{"compound": "gas-phase ion-pair dissociation e⁻ + InF2Cl → InF2⁺ + Cl⁻ + e⁻", "method": "PBE0-D3(BJ)//ωB97X-D3(BJ)", "remark": "not checked against measurements", "thermochemical onset at 0 K [eV]": 9.04}
{"compound": "Al2O3 (amorphous, initially bare) after HF adsorption to a surface coverage of 2.7 per square nanometer", "system": "1.11 nm² surface cell", "method": "HSE06//r²SCAN+rVV10", "remark": "a rebuilt layer, which a real surface needn't reach; one patch of a glass that a learned potential made", "VBM of the upper half of the slab vs. vacuum [eV]": -8.65, "lowest empty level of the top half of the slab, measured from vacuum [eV]": -2.50}